[r2SCAN molecular dynamics] bare NiSi(010), in the setting Pnma, whose b is the shortest axis, recoil ejection of Ni from the surface, 0 K, 1.13 nm² cell, one trajectory: Ni kicked outward along the normal with 7.637 eV, 3 Ni-Ni and 4 Ni-Si bonds to the surface, 0.03 Å below the topmost atom: elevation of Ni relative to its starting height at an elapsed time of 109.9 fs = 3.54 Å, elevation of Ni relative to its starting height at an elapsed time of 141.7 fs = 4.02 Å, elevation of Ni relative to its starting height at an elapsed time of 185.42 fs = 4.51 Å